First-principles data

1. BeCd$_{2}$MgSe$_{4}$ (Pm), on the lattice of MgCd2BeS4: DD-RSH-CAM computed band gap 3.2 eV
2. CdInYLa (F$\bar{4}$3m): HSE density of states within about 0.2 eV of the Fermi level 0.623 states/eV per atom, mean Fermi velocity 3.945 10⁵ m/s, shear modulus (Hill average) 30.10 GPa, Young's modulus (Hill average) 76.25 GPa, elastic constant C11 74.49 GPa, elastic constant C12 44.39 GPa
3. Zn$_{2}$Cd$_{2}$Se$_{3}$Te (Pm), +4.5% shear strain between [001] and [010]: GGA-PBEsol lowest optical phonon at the zone centre (negative if imaginary) 32.85 cm⁻¹
4. AuPtSr$_{8}$ (C2/m): r²SCAN mean distance from Pt to its 6 nearest neighbours 2.992 Å, mean distance from Au to its 6 nearest neighbours 3.088 Å
5. CsRbK4Te2H2 (I4/mmm): GGA-PBEsol mean electron effective mass 0.45 m_e
6. Zn$_{5}$S$_{2}$Se$_{2}$Te (R3m): Stillinger-Weber (force field) bulk modulus 91 GPa
7. GaAgTeS (I2$_{1}$2$_{1}$2$_{1}$): r²SCAN energy of mixing from AgGaS2 and AgGaTe2 in the I-42d structure 36.63 meV/atom
8. CdZn3Ge2O8 (R-3m): r²SCAN (remark: doubtful: two programs disagree under PBEsol) mean lattice thermal conductivity at 300 K 4.995 W/(m K), lattice thermal conductivity across the c axis at 300 K 5.182 W/(m K), lattice thermal conductivity along the c axis at 300 K 4.621 W/(m K), mean lattice thermal conductivity at 300 K with a single isotope of each element 5.046 W/(m K)
9. Hg4CdSe2Te3 (Imm2), +1% biaxial strain in the (010) plane, other dimensions held: GGA-PBEsol lowest optical phonon at the zone centre (negative if imaginary) 18.70 cm⁻¹
10. Pd$_{5}$MgSe (P4/mmm): LAK density of states within about 0.2 eV of the Fermi level 0.360 states/eV per atom
11. GaFeGe (F$\bar{4}$3m): HSE (remark: doubtful: a missing or small moment may come from starting with too little spin, or none; without LO-TO splitting) highest zone-center phonon frequency 224 cm-1
12. AlLaF$_{6}$ (R$\bar{3}$): HSE computed smallest direct gap 9.403 eV
13. Bi$_{2}$Na$_{3}$Rb$_{2}$Cs (R$\bar{3}$m): GGA-PBEsol shear modulus (Hill average) 5.51 GPa, Young's modulus (Hill average) 14.04 GPa, elastic constant C11 17.63 GPa, elastic constant C12 5.48 GPa, elastic constant C13 6.13 GPa, elastic constant C33 23.51 GPa
14. GeSiO4 (Cmmm): PET-OMAD-S (machine-learned potential) bulk modulus 258 GPa
15. HgAg$_{2}$GeS$_{2}$Te$_{2}$ (Fmm2): PET-OMAD-S (machine-learned potential) (remark: without LO-TO splitting) highest zone-center phonon frequency 323 cm-1
16. HgLi$_{2}$SiS$_{2}$Se$_{2}$ (Fmm2): GGA-PBEsol mean electron effective mass 0.20 m_e